DFT results

r²SCAN+rVV10 predicts that interstitial H near the interface of amorphous Al2O3 on SnO(001) (0.0 Å into the SnO from interface 1, bonded to 1 O at charge +1, bonded to 1 Sn at charge -1) (remark: one site in one model; one charge is only metastable; includes a wider rearrangement of the stack; the H stays a proton, with its electrons on the stack's own atoms; its depth differs with its charge; the same calculation in HSE06 missed its lab check) has a thermodynamic charge transition level ε(+1/0) referenced to the SnO valence band maximum of 2.08 eV.